{"formula": "AgAlO₂", "sg": "No. 194", "xc": "LDA", "computed smallest direct gap [eV]": 2.594}
{"formula": "brucite (MgH₂O₂)", "case": "+0.5% [11-20] uniaxial strain", "xc": "GW (G0W0 from PBE)", "computed smallest direct gap [eV]": 7.431}
{"formula": "wurtzite SiGe", "case": "biaxially strained by +1.2% in the (0001) plane", "xc": "GFN1-xTB (tight binding)", "computed smallest direct gap [eV]": 0.781}
{"formula": "Rb₂PtC₂", "sg": "No. 164", "case": "biaxially strained by +1.5% in the (0001) plane", "xc": "LDA", "computed smallest direct gap [eV]": 0.961}
{"formula": "wurtzite CdSe", "xc": "r2SCAN", "computed smallest direct gap [eV]": 1.088, "lab value": "band gap = 1.7 eV (hexagonal)"}
{"formula": "LiI", "sg": "Fm-3m", "case": "+0.75% biaxial strain in the (001) plane", "xc": "HSE06@PBE", "computed smallest direct gap [eV]": 5.394, "lab value": "unstrained LiI (Fm-3m): band gap = 5.9 eV"}
{"formula": "Sn₂GeSi", "sg": "No. 115", "case": "biaxially strained by +2.4% in the (001) plane", "xc": "LAK", "computed smallest direct gap [eV]": 0.248}
{"formula": "2H-AlN", "case": "biaxially strained by -0.5% in the (0001) plane", "xc": "PBEsol+D3(BJ)", "computed smallest direct gap [eV]": 4.284, "lab value": "unstrained AlN (2H, P63mc): band gap = 6.2 eV (direct)"}